Computed values

* trigonal Zn6Mn5Ge3N14 [P3], double counting: fixed, bands: r2scan, kelvin: 600, wavelength: 5000: r2SCAN+DMFT at 600 K with no U on the anions and a fixed double counting solar absorptance of a flat surface by DMFT 66 %